Computed values

We ran DFT-HSE06 on the (100) face of orthorhombic SrZn3 [Pmmn, #59] (8.6 Å thick film) and found that its DOS near EF (about ±0.2 eV) is 0.447 states/eV per atom.
When orthorhombic Ba8Cu5AuZn2 [Fmm2, #42] is calculated with DFT-r2SCAN (remark: doubtful: it relaxed to a cell whose proportions differ from the given one's by over 8%), the DOS near EF (about ±0.4 eV) is 0.749 states/eV per atom and the Ba4Au3Zn–Ba4Cu3Zn mixing energy (Pmm2 endmembers as reference) is 2.655 meV per atom.
We ran DFT-HSE06 on a Ti_In^{×} center in trigonal HfTiInN [P-3m1, #164] (supercell size: 32 atoms, reference: pure elements) (remark: doubtful: it includes the strain energy of another functional's geometry) and found that its formation energy is 0.88 eV.
When a neutral F vacancy in NbGaF6 [P312] (24-atom cell) is calculated with DFT-PBEsol, the total magnetic moment per cell is 1 μB.
When Y2ScGa2 [P4/mbm] is calculated with DFT-r2SCAN, the unit cell dimension a is 7.497 angstrom and the unit-cell parameter c is 4.240 angstrom.
We ran DFT-PBEsol on orthorhombic BaSe3 [Cmcm, #63] and found that its E_form is -1.00 eV atom⁻¹.
We ran r2SCAN+rVV10 on a P_N center in antiperovskite Ni3InN (dopant: P, 14.3%) and found that its DOS near EF (about ±0.4 eV) is 0.405 states/eV per atom.
We ran DFT-r2SCAN on the (11-20) face of rhombohedral Na2Li2CaBi2 [R-3m, #166] (12.3 Å thick film) and found that its ionization energy is 3.84 eV.
We ran r2SCAN-L on a N_i^{×} center in tetragonal MgZr2In [I4/mmm, #139] (cell size N_atoms = 32) and found that its DOS near EF (about ±0.4 eV) is 0.806 states/eV per atom.
We ran DFT-r2SCAN on a Cd_Mg center (next to 3 Mg, 3 Pd and 1 Zn) in trigonal Mg6Pd2Zn [P-3m1, #164] (1/24 substitution) and found that its DOS near EF (about ±0.4 eV) is 0.283 states/eV per atom.
We ran HSE12 on the (10-10) surface of MgRuAs [P-62m] (11.6 Å film) and found that its electron work function is 4.04 eV.
When an In_Si center in cubic CsKSiH6 [F-43m, #216] (1/8 substitution) is calculated with DFT-r2SCAN, the unit cell dimension a is 8.289 angstrom, the ⟨d⟩ from the doped site to its 6 NNs is 1.900 angstrom and the volume change per atom is 2.335 %.